DFT results

With r2SCAN, we obtain for ZrTa2C2 in Immm a modulus of rigidity (G) of 143 GPa and a Young's modulus E of 352 GPa.

With PBEsol, we obtain for PtPd<sub>5</sub>Sb<sub>2</sub> in Pbam, orthorhombic a modulus of rigidity (G) of 44 GPa and a Young's modulus E of 123 GPa.

With PBEsol, we obtain for Nb<sub>2</sub>CaO<sub>4</sub> in Cmm2, orthorhombic a modulus of rigidity (G) of 87 GPa and a Young's modulus E of 222 GPa.

Calculations on Zr<sub>2</sub>ThO<sub>6</sub> in C2/m, monoclinic with r2SCAN yield a modulus of rigidity (G) of 58 GPa and a Young's modulus E of 154 GPa.

With r2SCAN+rVV10, we obtain for Bi<sub>3</sub>Sr<sub>4</sub> in I-43d, cubic a modulus of rigidity (G) of 17 GPa and a Young's modulus E of 43 GPa.

Calculations on Cu<sub>7</sub>NaK<sub>6</sub>Te<sub>7</sub> in P6<sub>3</sub>/m, hexagonal with r2SCAN+rVV10 yield a modulus of rigidity (G) of 22 GPa and a Young's modulus E of 54 GPa.

With r2SCAN+rVV10, we obtain for GaGe<sub>2</sub>Sb in I-42d, tetragonal a modulus of rigidity (G) of 40 GPa and a Young's modulus E of 98 GPa.

Calculations on AlZnNi<sub>2</sub> in Fm-3m, cubic with r2SCAN yield a modulus of rigidity (G) of 52 GPa and a Young's modulus E of 141 GPa.